DFT results

Task: estimate the GGA-PBE result for MgO (Fm-3m) (+3% biaxial strain in the (001) plane, other dimensions held).
Answer: conduction-band effective mass 0.32 mₑ

Task: estimate the GGA-PBE result for a 2D slab of chromium(II) iodide (remark: doubtful).
Answer: conduction-band effective mass 1.07 mₑ

Q: What does GGA-PBE give for monoclinic SnGeSi4N8 (Pm, No. 6) (+1.6% biaxial strain in the (001) plane)?
A: The conduction-band effective mass is 0.39 mₑ.

Q: What does GGA-PBE give for orthorhombic hafnium zirconium oxide Hf3ZrO8 (Amm2, No. 38) (+0.8% uniaxial strain along [100])?
A: The conduction-band effective mass is 0.86 mₑ.

Q: What does MS2 give for hexagonal AlBN2 (P-6m2, No. 187) (at 0.5 GPa)?
A: The conduction-band effective mass is 0.75 mₑ.

Q: What does revTPSS give for SnSi5 (Imm2) (at 0.5 GPa) (remark: doubtful: the gap is so narrow that the bands may be inverted)?
A: The conduction-band effective mass is 0.26 mₑ.

Q: What does PW91 give for Sc5In3N8 (Pmm2)?
A: The conduction-band effective mass is 0.35 mₑ.

Task: estimate the GGA-PBE result for monoclinic Ga4B3P7 (Cm, No. 8) (+3% uniaxial strain along [001], other dimensions held).
Answer: conduction-band effective mass 0.33 mₑ

Task: estimate the TPSS result for GaAlPSb (Pmm2).
Answer: conduction-band effective mass 0.15 mₑ

Task: estimate the GGA-PBE result for β-sodium disulfide (P6_3/mmc, No. 194).
Answer: conduction-band effective mass 0.50 mₑ

Q: What does DFT-LDA give for orthorhombic calcium lead zirconium oxide CaPbZr2O6 (Pmm2, No. 25) (remark: doubtful)?
A: The conduction-band effective mass is 0.90 mₑ.

Task: estimate the r²SCAN result for rhombohedral scandium aluminate (R-3c, No. 167) (at 15 GPa).
Answer: conduction-band effective mass 2.22 mₑ

Q: What does GGA-PBE give for tetragonal titanium tungsten oxide TiWO5 (I4mm, No. 107) (remark: doubtful)?
A: The conduction-band effective mass is 0.37 mₑ.

Task: estimate the GGA-PBE result for monoclinic Li2CdSiO4 (C2/m, No. 12) (-2.4% biaxial strain in the (001) plane).
Answer: conduction-band effective mass 0.45 mₑ

Task: estimate the mBJ result for rhombohedral K2CaC2O6 (R-3m, No. 166) (+3% biaxial strain in the (0001) plane, other dimensions held) (remark: doubtful).
Answer: conduction-band effective mass 1.50 mₑ

Q: What does GGA-PBEsol give for trigonal lutetium fluoride (P-3c1, No. 165) (+2.4% uniaxial strain along [0001]) (remark: doubtful)?
A: The conduction-band effective mass is 0.42 mₑ.

Q: What does PW91 give for SnSiC2 (P3m1) (-2% uniaxial strain along [0001])?
A: The conduction-band effective mass is 0.39 mₑ.

Task: estimate the DFT-LDA result for trigonal gallium bismuth oxide GaBiO4 (P3_121, No. 152).
Answer: conduction-band effective mass 0.39 mₑ

Q: What does DFT-LDA give for monoclinic Mo4Se7Te (Pm, No. 6) (+4.5% biaxial strain in the (001) plane, other dimensions held)?
A: The conduction-band effective mass is 0.66 mₑ.

Task: estimate the GGA-PBEsol result for rhombohedral SiGe (R-3m, No. 166) (-0.75% biaxial strain in the (0001) plane) (remark: doubtful: the gap is so narrow that the bands may be inverted).
Answer: conduction-band effective mass 0.26 mₑ

Task: estimate the r²SCAN result for Ca4SbBiO (I4mm).
Answer: conduction-band effective mass 0.24 mₑ

Task: estimate the GGA-PBEsol result for a 2D slab of In4Se3S.
Answer: conduction-band effective mass 0.19 mₑ

Task: estimate the SCAN result for a 2D slab of Ga4Se3S (+0.5% biaxial strain in its plane).
Answer: conduction-band effective mass 0.23 mₑ

Task: estimate the DFT-LDA result for monoclinic Sn4S7Se (Cm, No. 8) (+2% uniaxial strain along [001]).
Answer: conduction-band effective mass 0.31 mₑ

Task: estimate the DFT-LDA result for hexagonal indium gallium aluminum oxide In2GaAlO6 (P-6m2, No. 187) (at 2 GPa).
Answer: conduction-band effective mass 0.25 mₑ

Q: What does GGA-PBE give for hexagonal WSSe (P-6m2, No. 187) (remark: doubtful)?
A: The conduction-band effective mass is 0.44 mₑ.

Task: estimate the GGA-PBE result for CsMgF3 (Pm-3m) (on the lattice of RbMgF3).
Answer: conduction-band effective mass 0.44 mₑ

Q: What does DFT-LDA give for hexagonal AlB5N6 (P-62m, No. 189)?
A: The conduction-band effective mass is 0.93 mₑ.

Task: estimate the GGA-PBE result for LaAlTa2O8 (P2) (remark: doubtful).
Answer: conduction-band effective mass 2.84 mₑ

Q: What does optB86b-vdW+U give for orthorhombic TaSbO5 (Cmcm, No. 63)?
A: The conduction-band effective mass is 0.43 mₑ.

Task: estimate the r²SCAN result for Al2Zr2O7 (C2/m).
Answer: conduction-band effective mass 1.27 mₑ

As measured, unstrained SiC (phase not stated) has an electron mass of 0.6 m_e.
Q: What does vdW-DF-C09 give for 21R-silicon carbide (+1.6% biaxial strain in the (0001) plane, other dimensions held)?
A: The conduction-band effective mass is 0.43 mₑ.